Computed values

Formula, Symmetry, Method, Remark, ΔE_mix vs. Fm-3m NbC and Fm-3m WC [meV atom⁻¹]
cubic NbW3C4, "Pm-3m, No. 221", DFT (LDA), doubtful: the cell and its end members may not have kept one structure, -20.97